compound & case & functional & remark & result \\
\hline
ionization equilibrium [Ca(HSO$_4$)(H$_2$O)$_7$]⁺ ⇌ H⁺ + [Ca(SO$_4$)(H$_2$O)$_7$] in aqueous media & ligand, in any protonation state: sulfate & ωB97M-V/SMD//B3LYP-D4 with 12 explicit outer waters & this method missed its lab check; the method's mean absolute error on like measurements is 1.6 log units & ionisation constant pKa at 25 °C 0.2; standard reaction free energy ΔG° at 25 °C 1.1 kJ/mol \\
[La(C$_2$H$_4$NO$_2$)(H$_2$O)$_8$]²⁺ = [La(C$_2$H$_4$NO$_2$)(OH)(H$_2$O)$_6$]⁺ + H$_2$O + H⁺ (aqueous) & ligand, in any protonation state: glycinate & PBE0-D3(BJ)/SMD//B3LYP-D4 with 12 explicit outer waters & the same calculation in ωB97M-V/SMD missed its lab check; the method's mean absolute error on like measurements is 2.2 log units & ionisation constant pKa at 25 °C 7.2 \\
ionization equilibrium [Pd(HSO$_4$)(H$_2$O)$_3$]⁺ ⇌ H⁺ + [Pd(SO$_4$)(H$_2$O)$_3$] in aqueous media & ligand, in any protonation state: sulfate & PBE0-D3(BJ)/SMD//B3LYP-D4 with no outer waters and a literature proton hydration energy & the same calculation in ωB97M-V/SMD missed its lab check; the method's mean absolute error on like measurements is 4.1 log units & ionisation constant pKa at 25 °C -5.8 \\
loss of H⁺ and 2 H$_2$O from [BaF(H$_2$O)$_7$]⁺ in water to give [BaF(OH)(H$_2$O)$_4$] & - & LC-ωPBE-D3(BJ)/SMD//B3LYP-D4 with no outer waters and a literature proton hydration energy & the same calculation in ωB97M-V/SMD missed its lab check; the method's mean absolute error on like measurements is 4.1 log units & ionisation constant pKa at 25 °C 17.5 \\
ionization equilibrium [Ba(OH)(H$_2$O)$_7$]⁺ ⇌ H⁺ + [Ba(OH)$_2$(H$_2$O)$_6$] in aqueous media & - & r²SCAN-D4/SMD//B3LYP-D4 with 12 explicit outer waters & the same calculation in ωB97M-V/SMD missed its lab check; the method's mean absolute error on like measurements is 2.6 log units & ionisation constant pKa at 25 °C 13.0 \\
the aqueous equilibrium [Sn(C2H6O7P2)(OH)(H2O)]⁻ ⇌ [Sn(C2H4O7P2)(H2O)2]²⁻ + H⁺ & ligand, in any protonation state: 1-hydroxyethane-1,1-diphosphonate & LC-ωPBE-D3(BJ)/SMD//B3LYP-D4 with no outer waters and a literature proton hydration energy & the same calculation in ωB97M-V/SMD missed its lab check; the method's mean absolute error on like measurements is 4.1 log units & ionisation constant pKa at 25 °C 9.6 \\
the aqueous equilibrium [MoOF(OH)2(H2O)2] ⇌ [MoOF(OH)3(H2O)]⁻ + H⁺ & - & PBE0-D3(BJ)/SMD//B3LYP-D4 with 12 explicit outer waters & the same calculation in ωB97M-V/SMD missed its lab check; the method's mean absolute error on like measurements is 2.2 log units & ionisation constant pKa at 25 °C 5.7 \\
the aqueous equilibrium [Hg(CH3N5)(OH)(H2O)2]⁺ ⇌ [Hg(CH2N5)(OH)(H2O)2] + H⁺ & ligand, in any protonation state: 5-aminotetrazolate & ωB97M-V/SMD//B3LYP-D4 with 12 explicit outer waters & this method missed its lab check; the method's mean absolute error on like measurements is 1.6 log units & ionisation constant pKa at 25 °C 4.4; standard reaction free energy ΔG° at 25 °C 25.3 kJ/mol \\
the aqueous equilibrium [Mg(C2O4)(H2O)4] ⇌ [Mg(C2O4)(OH)(H2O)3]⁻ + H⁺ & ligand, in any protonation state: oxalate & LC-ωPBE-D3(BJ)/SMD//B3LYP-D4 with no outer waters and a literature proton hydration energy & the same calculation in ωB97M-V/SMD missed its lab check; the method's mean absolute error on like measurements is 4.1 log units & ionisation constant pKa at 25 °C 16.6 \\
aqueous ionization of [Ca(C$_5$H$_7$O$_2$)(H$_2$O)$_5$]⁺ to [Ca(C$_5$H$_7$O$_2$)(OH)(H$_2$O)$_3$] and H⁺ accompanied by H$_2$O loss & ligand, in any protonation state: acetylacetonate & ωB97M-V/SMD//B3LYP-D4 with no outer waters and a literature proton hydration energy & this method missed its lab check; the method's mean absolute error on like measurements is 4.1 log units & ionisation constant pKa at 25 °C 14.5; standard reaction free energy ΔG° at 25 °C 82.6 kJ/mol \\
loss of H⁺ from the neutral complex [Pt(SO$_4$)(H$_2$O)$_3$] to give [Pt(SO$_4$)(OH)(H$_2$O)$_2$]⁻ in water & ligand, in any protonation state: sulfate & r²SCAN-D4/SMD//B3LYP-D4 with no outer waters and a literature proton hydration energy & the same calculation in ωB97M-V/SMD missed its lab check; the method's mean absolute error on like measurements is 4.0 log units & ionisation constant pKa at 25 °C 1.9 \\
ionization equilibrium [Sn(C$_2$H$_4$NO$_2$)(H$_2$O)$_2$]⁺ ⇌ H⁺ + [Sn(C$_2$H$_4$NO$_2$)(OH)(H$_2$O)] in aqueous media & ligand, in any protonation state: glycinate & ωB97M-V/SMD//B3LYP-D4 with no outer waters and a literature proton hydration energy & this method missed its lab check; the method's mean absolute error on like measurements is 4.1 log units & ionisation constant pKa at 25 °C 0.9; standard reaction free energy ΔG° at 25 °C 5.3 kJ/mol \\
ionization equilibrium [Hg(C$_2$H$_3$O$_2$)(H$_2$O)$_3$]⁺ ⇌ H⁺ + [Hg(C$_2$H$_3$O$_2$)(OH)(H$_2$O)$_2$] in aqueous media & ligand, in any protonation state: acetate & ωB97M-V/SMD//B3LYP-D4 with 12 explicit outer waters & this method missed its lab check; the method's mean absolute error on like measurements is 1.6 log units; a structure keeps a stray imaginary mode & ionisation constant pKa at 25 °C 3.4; standard reaction free energy ΔG° at 25 °C 19.6 kJ/mol \\
acid dissociation [B(H$_2$PO$_4$)(OH)$_2$(H$_2$O)] ⇌ [B(HPO$_4$)(OH)$_2$]⁻ + H$_2$O + H⁺ in aqueous solution & ligand, in any protonation state: phosphate & r²SCAN-D4/SMD//B3LYP-D4 with 12 explicit outer waters & the same calculation in ωB97M-V/SMD missed its lab check; the method's mean absolute error on like measurements is 2.6 log units & ionisation constant pKa at 25 °C 0.6 \\
the aqueous equilibrium [Pt(C2H3N3)(H2O)3]²⁺ ⇌ [Pt(C2H3N3)(OH)(H2O)2]⁺ + H⁺ & ligand, in any protonation state: 1,2,4-triazole & LC-ωPBE-D3(BJ)/SMD//B3LYP-D4 with no outer waters and a literature proton hydration energy & the same calculation in ωB97M-V/SMD missed its lab check; the method's mean absolute error on like measurements is 4.1 log units & ionisation constant pKa at 25 °C 0.9 \\
aqueous equilibrium [La(HSO$_4$)(H$_2$O)$_7$]²⁺ + H$_2$O ⇌ [La(SO$_4$)(H$_2$O)$_8$]⁺ + H⁺ & ligand, in any protonation state: sulfate & r²SCAN-D4/SMD//B3LYP-D4 with 12 explicit outer waters & the same calculation in ωB97M-V/SMD missed its lab check; the method's mean absolute error on like measurements is 2.6 log units & ionisation constant pKa at 25 °C -3.1 \\
ionization equilibrium [GeCl(H$_2$O)$_2$]⁺ ⇌ H⁺ + [GeCl(OH)(H$_2$O)] in aqueous media & - & PBE0-D3(BJ)/SMD//B3LYP-D4 with 12 explicit outer waters & the same calculation in ωB97M-V/SMD missed its lab check; the method's mean absolute error on like measurements is 2.2 log units & ionisation constant pKa at 25 °C 1.2 \\
aqueous-phase deprotonation reaction [Co(C$_2$H$_7$O$_7$P$_2$)(H$_2$O)$_4$]²⁺ → [Co(C$_2$H$_6$O$_7$P$_2$)(H$_2$O)$_4$]⁺ + H⁺ & ligand, in any protonation state: 1-hydroxyethane-1,1-diphosphonate & ωB97M-V/SMD//B3LYP-D4 with no outer waters and a literature proton hydration energy & this method missed its lab check; the method's mean absolute error on like measurements is 4.1 log units & ionisation constant pKa at 25 °C -9.4; standard reaction free energy ΔG° at 25 °C -53.4 kJ/mol \\
loss of H⁺ and 2 H$_2$O from [Ba(C$_3$H$_2$O$_4$)(H$_2$O)$_8$] to form [Ba(C$_3$H$_2$O$_4$)(OH)(H$_2$O)$_5$]⁻ in water & ligand, in any protonation state: malonate & ωB97M-V/SMD//B3LYP-D4 with no outer waters and a literature proton hydration energy & this method missed its lab check; the method's mean absolute error on like measurements is 4.1 log units & ionisation constant pKa at 25 °C 15.5; standard reaction free energy ΔG° at 25 °C 88.4 kJ/mol \\
acid–base equilibrium [In(C$_3$H$_4$N$_2$)$_2$(H$_2$O)$_4$]³⁺ ⇌ H⁺ + [In(C$_3$H$_4$N$_2$)$_2$(OH)(H$_2$O)$_3$]²⁺ in aqueous medium & ligand, in any protonation state: pyrazole & ωB97M-V/SMD//B3LYP-D4 with no outer waters and a literature proton hydration energy & this method missed its lab check; the method's mean absolute error on like measurements is 4.1 log units & ionisation constant pKa at 25 °C -1.2; standard reaction free energy ΔG° at 25 °C -6.8 kJ/mol \\
reaction [TaOF$_2$(OH)$_2$(H$_2$O)]⁻(aq) ⇌ [TaOF$_2$(OH)$_3$]²⁻(aq) + H⁺(aq) & - & r²SCAN-D4/SMD//B3LYP-D4 with 12 explicit outer waters & the same calculation in ωB97M-V/SMD missed its lab check; the method's mean absolute error on like measurements is 2.6 log units & ionisation constant pKa at 25 °C 6.9 \\
loss of H⁺ from the neutral complex [Cr(C$_6$H$_5$O$_7$)(H$_2$O)$_3$] to give [Cr(C$_6$H$_5$O$_7$)(OH)(H$_2$O)$_2$]⁻ in water & ligand, in any protonation state: citrate & LC-ωPBE-D3(BJ)/SMD//B3LYP-D4 with no outer waters and a literature proton hydration energy & the same calculation in ωB97M-V/SMD missed its lab check; the method's mean absolute error on like measurements is 4.1 log units & ionisation constant pKa at 25 °C 7.4 \\
[Bi(NO$_3$)(H$_2$O)$_7$]²⁺ = [Bi(NO$_3$)(OH)(H$_2$O)$_5$]⁺ + H$_2$O + H⁺ (aqueous) & ligand, in any protonation state: nitrate & ωB97M-V/SMD//B3LYP-D4 with 12 explicit outer waters & this method missed its lab check; the method's mean absolute error on like measurements is 1.6 log units; a species often fell apart among outer waters; a species may have a lower form & ionisation constant pKa at 25 °C 3.8; standard reaction free energy ΔG° at 25 °C 21.6 kJ/mol \\
[Sc(HSO$_4$)(H$_2$O)$_6$]²⁺ = [Sc(SO$_4$)(H$_2$O)$_5$]⁺ + H$_2$O + H⁺ (aqueous) & ligand, in any protonation state: sulfate & ωB97M-V/C-PCM//B3LYP-D4 with no outer waters and a literature proton hydration energy & the same calculation in ωB97M-V/SMD missed its lab check & ionisation constant pKa at 25 °C -14.9 \\
aqueous-phase deprotonation reaction [Ni(C$_3$H$_4$N$_2$)$_2$(H$_2$O)$_4$]²⁺ → [Ni(C$_3$H$_4$N$_2$)$_2$(OH)(H$_2$O)$_3$]⁺ + H⁺ & ligand, in any protonation state: pyrazole & ωB97M-V/C-PCM//B3LYP-D4 with no outer waters and a literature proton hydration energy & the same calculation in ωB97M-V/SMD missed its lab check & ionisation constant pKa at 25 °C 5.6 \\
loss of H⁺ from [Cd(C$_3$H$_3$O$_4$)(H$_2$O)$_5$]⁺ with uptake of H$_2$O, giving neutral [Cd(C$_3$H$_2$O$_4$)(H$_2$O)$_6$] in aqueous solution & ligand, in any protonation state: malonate & ωB97M-V/SMD//B3LYP-D4 with no outer waters and a literature proton hydration energy & this method missed its lab check; the method's mean absolute error on like measurements is 4.1 log units & ionisation constant pKa at 25 °C 5.8; standard reaction free energy ΔG° at 25 °C 33.3 kJ/mol \\
acid dissociation [TeCl(OH)$_3$(H$_2$O)$_2$] ⇌ [TeOCl(OH)$_2$(H$_2$O)]⁻ + H$_2$O + H⁺ in aqueous solution & - & PBE0-D3(BJ)/SMD//B3LYP-D4 with no outer waters and a literature proton hydration energy & the same calculation in ωB97M-V/SMD missed its lab check; the method's mean absolute error on like measurements is 4.1 log units & ionisation constant pKa at 25 °C 6.5 \\
acid–base equilibrium [Au(C$_6$H$_5$N$_3$)(H$_2$O)$_3$]³⁺ ⇌ H⁺ + [Au(C$_6$H$_5$N$_3$)(OH)(H$_2$O)$_2$]²⁺ in aqueous medium & ligand, in any protonation state: benzotriazole & ωB97M-V/C-PCM//B3LYP-D4 with no outer waters and a literature proton hydration energy & the same calculation in ωB97M-V/SMD missed its lab check & ionisation constant pKa at 25 °C -31.0 \\